crystal  system  functional  remark  result
a free-standing (111) film of 5 cation layers cut from polar orthorhombic (Pca21) HfO2  polar axis c, with 1 × (NH2⁻ added on the positive face and H⁺ added on the negative face) per 45 Å² cell  r2SCAN+rVV10  not checked against measurements  average nearest-neighbour bond length in cation plane 1 starting from the polarisation's positive face 2.140 Å; average nearest-neighbour bond length in cation plane 2 starting from the polarisation's positive face 2.131 Å; average nearest-neighbour bond length in cation plane 3 starting from the polarisation's positive face 2.131 Å; average nearest-neighbour bond length in cation plane 4 starting from the polarisation's positive face 2.130 Å; average nearest-neighbour bond length in cation plane 5 starting from the polarisation's positive face 2.109 Å
vacuum-separated ZrO$_2$ (110) slab containing 8 cation layers and constructed from the monoclinic structure (space group P21/c)  surface loading of 3 HF for every 39 Å² of each face  r2SCAN+rVV10  not checked against measurements  average bond length d$_{avg}$ in cation layer 1 from the surface (mean of both sides of the slab) 2.112 Å; average bond length d$_{avg}$ in cation layer 2 from the surface (mean of both sides of the slab) 2.136 Å; average bond length d$_{avg}$ in cation layer 3 from the surface (mean of both sides of the slab) 2.145 Å; average bond length d$_{avg}$ in cation layer 4 from the surface (mean of both sides of the slab) 2.144 Å
vacuum-separated Hf$_{0.5}$Zr$_{0.5}$O$_2$ (-111) slab containing 5 cation layers and constructed from the monoclinic structure (space group P21/c)  Hf and Zr on alternate atomic planes, top and bottom surfaces each with 2 O exchanged for 2 NH per 44 Å² cell  r2SCAN+rVV10  not checked against measurements  average bond length d$_{avg}$ in cation layer 1 from the surface (mean of both sides of the slab) 2.143 Å; average bond length d$_{avg}$ in cation layer 2 from the surface (mean of both sides of the slab) 2.136 Å; average bond length d$_{avg}$ in cation layer 3 from the surface (mean of both sides of the slab) 2.132 Å
free-standing (110)-cut membrane of rutile-structured TiO$_2$ (P42/mnm) comprising 4 cationic layers  2 by 1 cell, each surface having taken up 4 H$_2$O for every 38 Å²  r2SCAN+rVV10  not checked against measurements  average bond length d$_{avg}$ in cation layer 1 from the surface (mean of both sides of the slab) 1.949 Å; average bond length d$_{avg}$ in cation layer 2 from the surface (mean of both sides of the slab) 1.952 Å